{"formula": "bare RuAl(110) surface", "case": "B atom (bonded to 3 C, and to 2 Ru of the surface) of intact adsorbed BMe3, surface coverage 1.00 nm⁻²", "xc": "RPBE ΔSCF on r2SCAN+rVV10 geometries", "remark": "not checked against measurements", "core-level B 1s binding-energy shift (relative to B bonded to 3 C in gaseous BMe3, after adding the adsorbate-free surface's work function) [eV]": -2.71}
{"formula": "pristine Mo(110)", "case": "B atom (bonded to 3 Cl, and to 3 Mo of the surface) of intact adsorbed BCl3, surface coverage 0.89 nm⁻²", "xc": "RPBE ΔSCF on r2SCAN+rVV10 geometries", "remark": "not checked against measurements; at best metastable, as a reacted form is lower", "B 1s binding energy shift relative to B bonded to 3 Cl in gas-phase BCl₃, with the work function of the adsorbate-free surface added [eV]": -3.56}
{"formula": "diamond cubic Si", "sg": "Fd-3m", "case": "interstitial B, charge -1, atom: B with 4 Si at 1.94 to 2.10 Å, part of the defect", "xc": "HSE06 ΔSCF on r2SCAN geometries", "remark": "such values missed their lab check, which had only other elements; one k-point can split like atoms by about 0.3 eV", "B 1s XPS chemical shift vs. B on the Si site (q = -1) [eV]": -0.62}
{"formula": "(101) surface of α-cristobalite SiO₂ with a single-silanol density of 4.9 nm⁻²", "case": "B atom (in BClH2N; bonded to N and Cl, and to O of the surface) of the adsorbed product of the step O-BCl2* + NH3 → O-BCl(NH2)* + HCl (earlier: BCl3 binds at O-H and loses Cl as HCl), surface coverage 0.61 nm⁻²", "xc": "HSE06 ΔSCF on r2SCAN+rVV10 geometries", "remark": "not checked against measurements; the product may have lower forms", "EB(B 1s) − EB(B 1s of B bonded to 3 Cl in gas-phase BCl₃) [eV]": -1.56}
{"formula": "bare NiSi (010) substrate (Pnma axes, b < a, c)", "case": "B atom (in B2H5; bonded to 4 H and B) of reacted B2H6 (split into B2H5 (on Ni and Si) and H (on Si)), surface coverage 0.89 nm⁻²", "xc": "PBEsol ΔSCF on r2SCAN+rVV10 geometries", "remark": "not checked against measurements; the thin slab distorts; the surface is metastable, as it has a lower form; other products may be lower", "B 1s binding energy shift with respect to B bound to 4 H and another B in gaseous B₂H₆ (adsorbate-free surface's work function added) [eV]": -2.91}
{"formula": "aluminum nitride (AlN)", "case": "Si_Al–B_Al complex, charge +1, atom: B with 3 N at 1.55 Å, part of the defect", "xc": "r2SCAN ΔSCF", "remark": "such values missed their lab check, which had only other elements", "B 1s XPS chemical shift vs. B on the Al site (q = 0) [eV]": 0.65, "B 1s BE shift due to initial-state effects, relative to the B-on-Al defect at q = 0 [eV]": 0.57, "final-state relaxation contribution to the B 1s BE shift (reference: B on the Al sublattice at charge 0) [eV]": 0.08}
{"formula": "cubic boron nitride", "case": "V_B–O_N complex, charge -2, atom: B with 1 O at 1.52 Å and 3 N at 1.55 to 1.57 Å, 1.5 Å from the defect", "xc": "HSE06 ΔSCF on r2SCAN geometries", "remark": "such values missed their lab check, which had only other elements", "B 1s BE shift vs. pristine crystal [eV]": -0.30}
{"formula": "zincblende Si₀.₅Ge₀.₅", "case": "Bᵢ center, an ordered alloy, charge +1, atom: B with 1 Si at 2.02 Å and 4 Ge at 2.15 to 2.34 Å, part of the defect", "xc": "r2SCAN ΔSCF", "remark": "such values missed their lab check, which had only other elements; one k-point can split like atoms by about 0.3 eV", "B 1s XPS chemical shift vs. B on the Ge site (q = -1) [eV]": 1.68, "B 1s BE shift due to initial-state effects, relative to the B-on-Ge defect at q = -1 [eV]": 2.00, "final-state relaxation contribution to the B 1s BE shift (reference: B on the Ge sublattice at charge -1) [eV]": -0.32}
{"formula": "pristine Ir(111)", "case": "B atom (in C2H6B; bonded to 2 C, and to 3 Ir of the surface) of reacted BMe3 (split into C2H6B (on Ir) and CH3 (on Ir)), surface coverage 0.98 nm⁻²", "xc": "r2SCAN ΔSCF on r2SCAN+rVV10 geometries", "remark": "not checked against measurements; other products may be lower", "core-level B 1s binding-energy shift (relative to B bonded to 3 C in gaseous BMe3, after adding the adsorbate-free surface's work function) [eV]": -1.97, "initial-state part of the B 1s shift (relative to B bonded to 3 C in gaseous BMe3, after adding the adsorbate-free surface's work function) [eV]": 2.09, "final-state (screening) part of the B 1s shift (relative to B bonded to 3 C in gaseous BMe3, after adding the adsorbate-free surface's work function) [eV]": -4.06}
{"formula": "magnesium oxide (MgO)", "case": "Hᵢ–B_Mg complex, charge +2, atom: B with 3 O at 1.39 to 1.40 Å and 3 Mg at 2.39 to 2.42 Å, part of the defect", "xc": "r2SCAN ΔSCF", "remark": "such values missed their lab check, which had only other elements", "B 1s XPS chemical shift vs. B on the Mg site (q = +1) [eV]": 0.30, "B 1s BE shift due to initial-state effects, relative to the B-on-Mg defect at q = +1 [eV]": 0.29, "final-state relaxation contribution to the B 1s BE shift (reference: B on the Mg sublattice at charge +1) [eV]": 0.01}
{"formula": "Ru(0001), with a quarter layer of O in hcp hollows (2×2)", "case": "B atom (bonded to 3 Cl, and to Ru of the surface) of intact adsorbed BCl3, coverage 0.99 per nm²", "xc": "PBEsol ΔSCF on r2SCAN+rVV10 geometries", "remark": "not checked against measurements; at best metastable, as a reacted form is lower", "B 1s binding energy shift relative to B bonded to 3 Cl in gas-phase BCl₃, with the work function of the adsorbate-free surface added [eV]": -3.50}
{"formula": "4H-silicon carbide", "case": "Oᵢ–B_C complex, 4H polytype, charge +1, on the C site with 4 Si at 1.89 Å, atom: B with 1 O at 1.38 Å and 2 Si at 1.89 Å, part of the defect", "xc": "HSE06 ΔSCF on r2SCAN geometries", "remark": "such values missed their lab check, which had only other elements", "B 1s XPS chemical shift vs. B on the Si site (q = -1) [eV]": 0.76}
{"formula": "amorphous Al2O3 with 7.2 OH per nm²", "case": "B atom (in B2H6; bonded to 4 H) of reacted B2H6 (rearranged), coverage 0.90 per nm²", "xc": "HSE06 ΔSCF on r2SCAN+rVV10 geometries", "remark": "not checked against measurements; one small patch, and a learned potential made the glass; the surface is metastable, as it has a lower form; other products may be lower", "ΔEB(B 1s) relative to B coordinated by 4 H and one B in B₂H₆ gas [eV]": -3.20}
{"formula": "clean Ge(100)-p(2×2) with buckled dimers", "case": "B atom (in B2H6; bonded to 4 H) of reacted B2H6 (rearranged), surface coverage 0.78 nm⁻²", "xc": "HSE06 ΔSCF on r2SCAN+rVV10 geometries", "remark": "not checked against measurements; other products may be lower", "ΔEB(B 1s) relative to B coordinated by 4 H and one B in B₂H₆ gas [eV]": -3.10}
{"formula": "pristine (1̄11) facet of m-ZrO₂", "case": "B atom (in B2H6; bonded to 3 H, and to O of the surface) of reacted B2H6 (rearranged), surface coverage 0.75 nm⁻²", "xc": "PBEsol ΔSCF on r2SCAN+rVV10 geometries", "remark": "not checked against measurements; other products may be lower", "ΔEB(B 1s) relative to B coordinated by 4 H and one B in B₂H₆ gas [eV]": -1.43}
{"formula": "sinoite (disilicon dinitride oxide)", "case": "V_N–B_Si complex, charge 0, atom: B with 1 O at 1.38 Å and 2 N at 1.46 to 1.49 Å, part of the defect", "xc": "HSE06 ΔSCF on r2SCAN geometries", "remark": "such values missed their lab check, which had only other elements", "B 1s XPS chemical shift vs. B on the Si site (q = -1) [eV]": 1.14}
{"formula": "bare NiAl(110) surface", "case": "B atom (in B2H5; bonded to 3 H and B, and to Ni and Al of the surface) of reacted B2H6 (split into B2H5 (on Al and Ni) and H (on Ni)), surface coverage 1.08 nm⁻²", "xc": "r2SCAN ΔSCF on r2SCAN+rVV10 geometries", "remark": "not checked against measurements; other products may be lower", "B 1s binding energy shift with respect to B bound to 4 H and another B in gaseous B₂H₆ (adsorbate-free surface's work function added) [eV]": -3.23, "initial-state component of the B 1s binding-energy shift with respect to B bonded to 4 H and another B in the free B₂H₆ molecule (vacuum-referenced by adding the adsorbate-free surface's work function) [eV]": 0.41, "final-state contribution ΔE_final to the B 1s BE shift from B bonded to 4 H and B in gaseous B₂H₆ (vacuum-referenced by adding the adsorbate-free surface's work function) [eV]": -3.64}
{"formula": "β-silicon nitride", "sg": "P6₃/m", "case": "V_N–B_Si complex, charge 0, on the N site with 3 Si at 1.73 Å, atom: B with 3 N at 1.47 to 1.50 Å, part of the defect", "xc": "HSE06 ΔSCF on r2SCAN geometries", "remark": "such values missed their lab check, which had only other elements", "B 1s XPS chemical shift vs. B on the Si site (q = -1) [eV]": 0.59}
{"formula": "bare C54-phase TiSi₂(001)", "case": "B atom (bonded to 4 H and B) of intact adsorbed B2H6, surface coverage 0.64 nm⁻²", "xc": "RPBE ΔSCF on r2SCAN+rVV10 geometries", "remark": "not checked against measurements; the thin slab distorts; the surface is metastable, as it has a lower form; at best metastable, as a reacted form is lower; a charge-transfer final state, so the main line may lie higher", "B 1s binding energy shift with respect to B bound to 4 H and another B in gaseous B₂H₆ (adsorbate-free surface's work function added) [eV]": -3.64}
{"formula": "pristine (1̄11) facet of m-HfO₂", "case": "B atom (bonded to 3 Cl, and to O of the surface) of intact adsorbed BCl3, surface coverage 0.76 nm⁻²", "xc": "HSE06 ΔSCF on r2SCAN+rVV10 geometries", "remark": "not checked against measurements", "EB(B 1s) − EB(B 1s of B bonded to 3 Cl in gas-phase BCl₃) [eV]": -2.11}
{"formula": "clean amorphous InGaZnO₄ surface", "case": "B atom (bonded to 3 F, and to O of the surface) of intact adsorbed BF3, surface coverage 0.86 nm⁻²", "xc": "r2SCAN ΔSCF on r2SCAN+rVV10 geometries", "remark": "not checked against measurements; one small patch, and a learned potential made the glass", "EB(B 1s) − EB(B 1s of B bonded to 3 F in gas-phase BF₃) [eV]": -3.06, "initial-state term of ΔEB(B 1s) relative to B attached to 3 F in BF₃ gas [eV]": -0.75, "final-state effect on the B 1s core-electron binding energy shift from B bonded to 3 F in gaseous BF₃ [eV]": -2.31}
{"formula": "cubic boron arsenide", "sg": "F4̄3m", "case": "Hᵢ center, charge -1, atom: B with 1 H at 1.20 Å and 3 As at 2.02 Å, 1.2 Å from the defect", "xc": "PBEsol ΔSCF on r2SCAN geometries", "remark": "such values missed their lab check, which had only other elements", "B 1s BE shift vs. pristine crystal [eV]": -1.25}
{"formula": "pristine Rh(111)", "case": "B atom (in B2H5; bonded to 3 H and B, and to 2 Rh of the surface; one of 2 alike) of reacted B2H6 (split into B2H5 (on Rh) and H (on Rh)), surface coverage 1.01 nm⁻²", "xc": "PBEsol ΔSCF on r2SCAN+rVV10 geometries", "remark": "not checked against measurements; other products may be lower", "B 1s binding energy shift with respect to B bound to 4 H and another B in gaseous B₂H₆ (adsorbate-free surface's work function added) [eV]": -2.53}
{"formula": "h-BN on monolayer WSe2", "case": "B atom (bonded to 3 N at 1.44 Å; 1.8 Å into the h-BN from the interface) in a stack", "xc": "r2SCAN ΔSCF on HSE06+D3(BJ) geometries", "remark": "atoms' shifts narrowly missed their lab check; one small model of the interface", "core-level B 1s binding-energy shift (relative to the mean line inside the h-BN) [eV]": -0.08}